Computed values

Within r2SCAN, Ca2Zn2Sn [Immm, orthorhombic] is found to have an electric field gradient Vzz at Ca of 1.37 ×10²¹ V/m², a quadrupole asymmetry parameter for calcium of 0.58, a magnitude of CQ(Ca) of 1.35 MHz, a frequency of the uppermost Ca NQR line of 0.278 MHz, an electric field gradient Vzz at Zn of 1.18 ×10²¹ V/m² and a quadrupole asymmetry parameter for zinc of 0.53.